Computed values

Crystal & System & Method & Lowest vibrational frequency in the harmonic approximation [cm^-1] \\
\hline
gaseous Al(C7H9N)Cl3 (C7H9N has SMILES Cc1cncc(C)c1) & from the crystalline phase in P-1 with Z_prim = 2, hypothetical structure borrowing the Ga analogue's packing & rev-vdW-DF2 & 1 \\
gaseous Cu(C4H2Cl6N3)2 (C4H2Cl6N3 has SMILES N=C(N=C([NH-])C(Cl)(Cl)Cl)C(Cl)(Cl)Cl) & from the crystal with space group P-1, 1 formula unit per primitive cell & rev-vdW-DF2 & 8 \\
gaseous Ba(C5Me5)2(C4H13N3) (C4H13N3 has SMILES NCCNCCN) & corresponding to the crystal of space group C2/c with a primitive cell of 4 formula units, using an ordered model of the disorder & rev-vdW-DF2 & 7 \\